compound & case & functional & ionization potential (IP) [eV] \\
\hline
ordered SnS$_{0.5}$Se$_{0.5}$ & two-dimensional crystal & LAK & 4.25 \\
ordered Mo$_{0.5}$W$_{0.5}$S$_{2}$ & two-dimensional crystal & optB86b-vdW & 5.98 \\